When HfTaS2Se2 (C2/m, no. 12) is calculated with HSE06+D3(BJ) (remark: doubtful: it includes the strain energy of another functional's geometry), the formation energy is -1.32 eV per atom. When Hf3ZrN4O2 (Amm2, no. 38) is calculated with GGA-PBEsol, the formation energy is -2.31 eV per atom. We ran r²SCAN on BaSrIn2P2 (P-3m1) and found that its formation energy is -0.80 eV per atom. We ran GGA-PBEsol on CaSc2SiO6 (Cc, no. 9) and found that its formation energy is -3.28 eV per atom. We ran HSE on CuAgMgSiSe2Te2 (C2, no. 5) and found that its formation energy is -0.51 eV per atom. We ran r²SCAN on Ta2Ru2SiGe (Pm, no. 6) and found that its formation energy is -0.24 eV per atom. We ran r²SCAN on Pt7Ge2Si2 (P3m1, no. 156) and found that its formation energy is -0.37 eV per atom. We ran AM05 on Na2H4ScO4Cl (P4/nmm, no. 129) (remark: doubtful: it includes the strain energy of another functional's geometry) and found that its formation energy is -1.79 eV per atom. We ran GGA-PBEsol on V6CrOsRu4 (Immm) and found that its formation energy is -0.26 eV per atom. We ran r²SCAN on BaTiIrGa (F-43m, no. 216) and found that its formation energy is 0.11 eV per atom. When KLiZnTe2 (I-4m2, no. 119) is calculated with WC, the formation energy is -0.82 eV per atom. When C12H14Cl2P2O8 (P-1, no. 2) is calculated with r²SCAN+D3(BJ), the formation energy is -0.08 eV per atom. When Cs2NiTeO6 (P-3m1, no. 164) is calculated with r²SCAN-L, the formation energy is -1.34 eV per atom. When LaFeIrSi2 (F222) (F222 order) is calculated with PET-OMat-S (machine-learned potential), the formation energy is -0.85 eV per atom. When CrPt5As (P4/mmm) is calculated with WC (remark: doubtful: it includes the strain energy of another functional's geometry), the formation energy is -0.21 eV per atom. We ran PET-MAD-S 1.6 (machine-learned potential) on Nb2SiSe2 (R-3m, no. 166) (remark: doubtful: it includes the strain energy of another functional's geometry) and found that its formation energy is -0.71 eV per atom.